[TPSS] CsRb₂YI₆ in R3, #146, neutral Rb vacancy (site 1 of 2), 30-atom cell, from the pure elements (remark: doubtful: it includes the strain energy of another functional's geometry): E_form = 3.99 eV
[WC] BaPtAs₂O₈ in C2/m, #12, neutral O vacancy (site 3 of 3), 36-atom cell, from the pure elements (remark: doubtful: it includes the strain energy of another functional's geometry): E_form = 1.91 eV
[DFT (PBEsol)] Ag2Cr3TaS8 in P2/m, neutral Cr vacancy (site 1 of 2), 28-atom cell, from the pure elements (remark: not the ground state): E_form = 2.88 eV
[PET-OMat-S (machine-learned potential)] Ba₂PI in R3̄m, #166, neutral P vacancy, 28-atom cell, from the pure elements: E_form = 3.16 eV
[DFT (PBEsol)] K₂Ag₂TiSe₄ in C222, #21, neutral Se-on-Ag antisite defect (site 2 of 2), 36-atom cell, from the pure elements: E_form = 1.81 eV
[SevenNet-0 (machine-learned potential)] Mg3Cu8In in Cm, neutral Cu vacancy (site 6 of 6), 36-atom cell, from the pure elements: E_form = 0.82 eV
[hybrid DFT (HSE06)] RhSi2 in Cmce, neutral Rh vacancy, 48-atom cell, Si-rich (remark: doubtful: it includes the strain energy of another functional's geometry): E_form = 1.60 eV
[hybrid DFT (HSE06)] AuGa₂Se₄ in P4̄2m, #111, neutral Ga-on-Au antisite defect, 28-atom cell, from the pure elements (remark: doubtful: it includes the strain energy of another functional's geometry): E_form = -2.55 eV
[SevenNet-l3i5 (machine-learned potential)] HfCuAl₂ in P4/mmm, #123, neutral Cu-on-Hf antisite defect, 32-atom cell, from the pure elements: E_form = 1.31 eV
[hybrid DFT (HSE06)] Ga₂NP in P4̄m2, #115, neutral Ga vacancy (next to 4 P), 32-atom cell, from the pure elements (remark: doubtful: it includes the strain energy of another functional's geometry): E_form = 3.99 eV
[DFT (PBEsol)] Sc₄IrPd₃ in P4/mmm, #123, neutral Ir-on-Sc antisite defect (next to 4 Ir, 4 Pd and 6 Sc), 32-atom cell, from the pure elements (remark: doubtful): E_form = 2.24 eV
[DFT-LDA] CoCuIn2 in P6/mmm, neutral Cu-on-In antisite (next to 6 Co), 36-atom cell, from the pure elements (remark: doubtful: it includes the strain energy of another functional's geometry): E_form = 1.94 eV
[OFR2] ThZrTiO₆ in Cm, #8, neutral Ti-on-Th antisite defect, 36-atom cell, from the pure elements (remark: doubtful: it includes the strain energy of another functional's geometry): E_form = 4.11 eV
[hybrid DFT (HSE06)] Na4AgI5 in R-3m, neutral I vacancy (site 2 of 3), 30-atom cell, from the pure elements (remark: doubtful: it includes the strain energy of another functional's geometry): E_form = 3.70 eV
[mBEEF] Ti3Rh4Au in R-3m, neutral Au vacancy, 32-atom cell, from the pure elements (remark: doubtful: it includes the strain energy of another functional's geometry): E_form = 1.68 eV
[r2SCAN+D3(BJ)] NbTe₅ in Cmcm, #63, neutral Nb self-interstitial, 36-atom cell, Nb-rich: E_form = -0.20 eV
[DFT (r2SCAN)] Hf₂ZrTiN₂ in Amm2, #38, neutral Hf-on-Zr antisite defect, 24-atom cell, from the pure elements: E_form = 0.03 eV
[TM] Y6PAs5 in C2/m, neutral As vacancy (site 1 of 3), 36-atom cell, from the pure elements (remark: doubtful: it includes the strain energy of another functional's geometry): E_form = 3.40 eV
[DFT-LDA] Cd2SSe in R3m, neutral Cd vacancy (site 4 of 8), 48-atom cell, from the pure elements (remark: doubtful: it includes the strain energy of another functional's geometry): E_form = 3.72 eV
[AM05] Hf7TiC8 in P4/mmm, neutral O interstitial, 32-atom cell, from the pure elements (remark: doubtful: it includes the strain energy of another functional's geometry): E_form = 0.45 eV
[SevenNet-l3i5 (machine-learned potential)] Pt₂BiTe₃ in P3̄m1, #164, neutral Te-on-Bi antisite defect, 36-atom cell, from the pure elements: E_form = -0.22 eV
[r2SCAN+SOC] Sc₆PTe₃Se₂ in C2/m, #12, neutral Te-on-Se antisite defect, 36-atom cell, from the pure elements (remark: doubtful: it includes the strain energy of another functional's geometry): E_form = 1.22 eV
[hybrid DFT (HSE06)] Hf₅TiN₅ in C2/m, #12, neutral N vacancy (site 3 of 3), 33-atom cell, from the pure elements (remark: doubtful: it includes the strain energy of another functional's geometry): E_form = 3.61 eV
[PET-OMAD-S (machine-learned potential)] PtNiCuAl in Pmmm, #47, neutral Cu vacancy, 32-atom cell, from the pure elements: E_form = 1.44 eV
[DFT (PBEsol)] Hf₃Co₂NiSi₃ in P3m1, #156, neutral Si self-interstitial, 36-atom cell, from the pure elements: E_form = -1.17 eV
[DFT (r2SCAN)] VSe₂, neutral vanadium-on-Se antisite defect in a sheet, 36-atom cell, V-rich (remark: doubtful: it includes the strain energy of another functional's geometry): E_form = 2.06 eV
[DFT (PBEsol)] Sr2PtI in P21/m, neutral I vacancy, 32-atom cell, from the pure elements: E_form = 3.31 eV
[DFT-LDA] Sn₂GeSi₉ in Pmm2, #25, neutral Ge vacancy, 48-atom cell, from the pure elements (remark: doubtful: it includes the strain energy of another functional's geometry): E_form = 1.57 eV
[hybrid DFT (HSE06)] ZnVAlO₄ in Imma, #74, neutral Al-on-Zn antisite defect, 28-atom cell, from the pure elements (remark: doubtful: it includes the strain energy of another functional's geometry): E_form = -2.11 eV
[DFT (PBEsol)] Y₃Sc₅N₈ in P2/m, #10, neutral N vacancy (site 4 of 4), 32-atom cell, from the pure elements: E_form = 3.34 eV
[r2SCAN+D3(BJ)-ATM] BaSrGa4O8 in Imm2, neutral Ga vacancy, 28-atom cell, from the pure elements: E_form = 9.94 eV
[DFT (PBEsol)] TaMoC2 in P-3m1, neutral Ta vacancy, 36-atom cell, from the pure elements: E_form = 4.99 eV